With LDA, we obtain for I substituting for Te (next to 3 Cu and 1 Sn) in Cu2SnTe3 in Cm, monoclinic (1 out of 15) (remark: doubtful: it includes the strain energy of another functional's geometry) a substitution energy E_sub of -0.2 eV.
Calculations on O substituting for N (site 3 of 8) in Al3Ga4InN8 in Pm, monoclinic (1 out of 16) with r²SCAN+D3(BJ) yield a substitution energy E_sub of -0.6 eV.
With r²SCAN, we obtain for Au substituting for Cu in Al7Cu in P4/mmm, tetragonal (1 out of 4) a substitution energy E_sub of -0.3 eV.
Calculations on W substituting for Si in fluorite-type CoSi2 in Fm-3m (1 in 16) with LDA (remark: doubtful: it includes the strain energy of another functional's geometry) yield a substitution energy E_sub of 1.1 eV.
With PBEsol, we obtain for Zn substituting for Al (4-fold site) in Al3Cu4GaY2 in C222, orthorhombic (1 out of 9) a substitution energy E_sub of 0.5 eV.
Calculations on Ag substituting for In in InIr2W in P4/mmm, tetragonal (1 out of 8) with r²SCAN+SOC yield a substitution energy E_sub of 0.1 eV.
With r²SCAN+rVV10, we obtain for Lu substituting for Hf in ordered Hf0.5Ti0.5Te2 in P2/m, monoclinic (1 out of 4) a substitution energy E_sub of -0.7 eV.
With r²SCAN, we obtain for Rh substituting for Pd in L12 Pd3Sn in Pm-3m (1 in 24) (remark: doubtful) a substitution energy E_sub of 0.6 eV.
Calculations on Au substituting for Hf (4-fold site) in Hf3Si2 in P4/mbm, tetragonal (1 out of 24) with TM (remark: doubtful: it includes the strain energy of another functional's geometry) yield a substitution energy E_sub of 1.0 eV.
With HSE06+D3(BJ), we obtain for Sb substituting for S (site 2 of 3) in PtTa2S6 in C2/m (1 in 18) a substitution energy E_sub of 2.4 eV.
Calculations on Cs substituting for Rb in AgC2Rb in P4/mmm, tetragonal (1 out of 8) with MS-PBEl (remark: doubtful: it includes the strain energy of another functional's geometry) yield a substitution energy E_sub of 0.0 eV.
Calculations on W substituting for Ta in Al4NbNi2Ta in Cm, monoclinic (1 out of 4) with LDA (remark: doubtful: it includes the strain energy of another functional's geometry) yield a substitution energy E_sub of 0.3 eV.
With r²SCAN, we obtain for Li substituting for Ni in RhNi2Al3 in P4/mmm (1 in 8) a substitution energy E_sub of 0.9 eV.
With SOGGA, we obtain for Mo substituting for Ti in STi in P-6m2, hexagonal (1 out of 18) (remark: doubtful: it includes the strain energy of another functional's geometry) a substitution energy E_sub of 2.2 eV.
Calculations on Sc substituting for Lu in LuPt2Si2 in P4/nmm, tetragonal (1 out of 8) with MACE-MPA-0 (machine-learned potential) yield a substitution energy E_sub of 0.3 eV.
Calculations on Al substituting for Co in CoMoTiV in P4mm, tetragonal (1 out of 8) with r²SCAN yield a substitution energy E_sub of -1.9 eV.